Simulation summary

[PBEsol on HSE06 geometries] C (carbon) (Fd-3m), Al substitutional adjacent to a S substitutional, charge 0, spin 1/2, about Cs symmetry, nucleus: C with 4 C at 1.51 to 1.58 Å, 2.43 Å from the atom with the most spin, mean of 2 alike: isotropic ¹³C hyperfine coupling a = 29.4 MHz, axial ¹³C hyperfine coupling b (A∥ = a + 2b) = -0.71 MHz, net spin on the atom (in its Voronoi cell) = 0.013 electrons
[PBEsol on HSE06 geometries] 4H-silicon carbide, C-on-Si antisite adjacent to a Mg atom occupying a Si lattice site, 4H polytype, charge 0, spin 1, on the hexagonal site of Si and the quasi-cubic site of Si, about C1 symmetry, nucleus: C with 3 C at 1.42 to 1.56 Å, part of the defect, 2.72 Å from the atom with the most spin (remark: the ground state is unsure): isotropic ¹³C hyperfine coupling a = 4.67 MHz, axial ¹³C hyperfine coupling b (A∥ = a + 2b) = -0.43 MHz, net spin on the atom (in its Voronoi cell) = 0.000 electrons